Simulation summary

Q: What does PBEsol give for monoclinic TiZrK2O6 (P2/m) ((2,2) superlattice)?
A: The mean electronic relative permittivity is 4.607 and the long-wavelength refractive index (mean over directions) is 2.146.

Task: estimate the r2SCAN result for tetragonal Ga7MgCa2 (P-4m2).
Answer: density of states within about 0.4 eV of the Fermi level 0.211 states/eV per atom

Q: What does HSE06 give for orthorhombic GaAlFe2Mn4 (Pmmm) ((1,1) superlattice)?
A: The density of states within about 0.4 eV of the Fermi level is 0.415 states/eV per atom, the spin polarisation near the Fermi level is -36.16 % and the largest spin moment on one atom is 3.471 μB.

Q: What does PET-OMAD-S (machine-learned potential) give for Sr3Pb3N2Bi2 (P-6m2) (1 + 1 superlattice)?
A: The volume is 26.7 Å³ per atom.

Task: estimate the WC result for rhombohedral Cd3Tl3Zr (R-3m) ((1,1) superlattice).
Answer: density of states within about 0.4 eV of the Fermi level 0.376 states/eV per atom

Task: estimate the HSE06 result for SrMgPF (P4/nmm).
Answer: lattice constant a 4.182 Å, lattice constant c 9.092 Å, density 3.381 g/cm³, mean distance to the nearest neighbour 2.536 Å and mean distance from Mg to its 4 nearest neighbours 2.575 Å

Task: estimate the HLE16 result for monoclinic CdZnMg2SSe3 (Cm) ((2,2) superlattice).
Answer: mean electron effective mass 0.25 electron masses

Task: estimate the BLYP result for Mg2NiAl (P63/mmc).
Answer: density of states within about 0.4 eV of the Fermi level 0.360 states/eV per atom